Calculated properties

compound  space group  method  remark  energy relative to the Pmm2 order [meV/atom]
orthorhombic ordered Ba<sub>0.5</sub>Sr<sub>0.5</sub>TiO<sub>3</sub>  No. 38  rSCAN  doubtful: it includes the strain energy of another functional's geometry  5.031
orthorhombic ordered In<sub>0.5</sub>Ga<sub>0.5</sub>P<sub>0.5</sub>Sb<sub>0.5</sub>  No. 46  PBEsol+D3  -  2.966
orthorhombic ordered AlP<sub>0.25</sub>As<sub>0.5</sub>Sb<sub>0.25</sub>  No. 38  DFT-PBE  doubtful: it includes the strain energy of another functional's geometry  15.76
orthorhombic ordered Ga<sub>0.75</sub>Al<sub>0.25</sub>Sb  No. 42  SevenNet-l3i5 (machine-learned potential)  -  -0.268